Computed values

Within DFT-r2SCAN, C2S (Ca2SiO4) in P21/m is found to have a nearest neighbours (Si–O) of 1.62 Å and a nearest neighbours (Ca–O) of 2.29 Å.
LiSr2GeH in P21/m was studied in DFT-r2SCAN, where its nearest neighbours (Li–H) equals 1.85 Å, its nearest neighbours (Sr–H) equals 2.49 Å, its nearest neighbours (Li–Ge) equals 2.69 Å and its nearest neighbours (Li–Sr) equals 3.03 Å.
Y5BTe4 in I4 was studied in r2SCAN+rVV10, where its nearest neighbours (Y–B) equals 2.57 Å and its nearest neighbours (Y–Te) equals 3.05 Å.
Within r2SCAN+rVV10, Rh3Au2Bi8 in Cmmm is found to have a nearest neighbours (Rh–Bi) of 2.88 Å and a nearest neighbours (Au–Bi) of 3.01 Å.
Within r2SCAN+U+rVV10, TlSr2MnCl8 in P2/m is found to have a nearest neighbours (Mn–Cl) of 2.31 Å, a nearest neighbours (Sr–Cl) of 2.85 Å and a nearest neighbours (Tl–Cl) of 3.00 Å.
RaAg2SnSe4 in I222 was studied in r2SCAN+rVV10, where its nearest neighbours (Sn–Se) equals 2.54 Å, its nearest neighbours (Ag–Se) equals 2.56 Å and its nearest neighbours (Ra–Se) equals 3.45 Å.
Within r2SCAN+U, Ca2NiAsO6 in P21/m is found to have a nearest neighbours (As–O) of 1.80 Å, a nearest neighbours (Ni–O) of 1.89 Å and a nearest neighbours (Ca–O) of 2.31 Å.
Within r2SCAN+rVV10, MgBeTe2 in P-4m2 is found to have a nearest neighbours (Be–Te) of 2.50 Å and a nearest neighbours (Mg–Te) of 2.75 Å.
Within r2SCAN+U, TlNiPuF6 in P-31c is found to have a nearest neighbours (Ni–F) of 2.02 Å, a nearest neighbours (Pu–F) of 2.30 Å and a nearest neighbours (Tl–F) of 2.78 Å.
Within r2SCAN+rVV10, Cs2MgHgI6 in P1 is found to have a nearest neighbours (Mg–I) of 2.68 Å, a nearest neighbours (Hg–I) of 2.73 Å and a nearest neighbours (Cs–I) of 3.80 Å.
Cu6AlGe in Pmm2 was studied in DFT-r2SCAN, where its nearest neighbours (Cu–Al) equals 2.56 Å, its nearest neighbours (Cu–Cu) equals 2.56 Å and its nearest neighbours (Cu–Ge) equals 2.57 Å.
La3YRh8 in R3m was studied in DFT-r2SCAN, where its nearest neighbours (Rh–Rh) equals 2.66 Å, its nearest neighbours (La–Rh) equals 3.13 Å and its nearest neighbours (Y–Rh) equals 3.13 Å.
Pd7Te4 in P21212 was studied in DFT-r2SCAN, where its nearest neighbours (Pd–Te) equals 2.57 Å.
Ru in P63/mmc was studied in DFT-r2SCAN, where its nearest neighbours (Ru–Ru) equals 2.66 Å.
Sc2RhPt in P4/mmm was studied in DFT-r2SCAN, where its nearest neighbours (Sc–Rh) equals 2.80 Å and its nearest neighbours (Sc–Pt) equals 2.83 Å.
Within DFT-r2SCAN, KSrCuF6 in P312 is found to have a nearest neighbours (Cu–F) of 1.91 Å, a nearest neighbours (Sr–F) of 2.46 Å and a nearest neighbours (K–F) of 2.51 Å.
CuAu3Zn6 in P21/m was studied in DFT-r2SCAN, where its nearest neighbours (Cu–Zn) equals 2.57 Å, its nearest neighbours (Zn–Zn) equals 2.59 Å and its nearest neighbours (Au–Zn) equals 2.65 Å.
Within DFT-r2SCAN, Ti4SnC3 in P63/mmc is found to have a nearest neighbours (Ti–C) of 2.08 Å and a nearest neighbours (Ti–Sn) of 2.96 Å.
Zr7Co2Rh2 in Imm2 was studied in DFT-r2SCAN, where its nearest neighbours (Zr–Co) equals 2.55 Å and its nearest neighbours (Zr–Rh) equals 2.67 Å.
Ce2PuBr8 in C2/m was studied in r2SCAN+rVV10, where its nearest neighbours (Pu–Br) equals 2.93 Å and its nearest neighbours (Ce–Br) equals 2.95 Å.
Within DFT-r2SCAN, Bi6Cr5Se16 in P-1 is found to have a nearest neighbours (Cr–Se) of 2.49 Å and a nearest neighbours (Bi–Se) of 2.76 Å.
Mo2GaC in R3m was studied in DFT-r2SCAN, where its nearest neighbours (Mo–C) equals 2.11 Å and its nearest neighbours (Mo–Ga) equals 2.73 Å.
Within DFT-r2SCAN, PdSiP in C2/m is found to have a nearest neighbours (Si–P) of 2.25 Å and a nearest neighbours (Pd–Si) of 2.34 Å.
ordered La3In0.5Ga0.5 in P4/mmm was studied in DFT-r2SCAN, where its nearest neighbours (La–Ga) equals 3.49 Å, its nearest neighbours (La–La) equals 3.49 Å and its nearest neighbours (La–In) equals 3.54 Å.